First-principles data

Task: estimate the r2SCAN+rVV10 result for Mg4(BH4)(BO3)2F (P21/c, no. 14).
Answer: volume 8.8 A^3/atom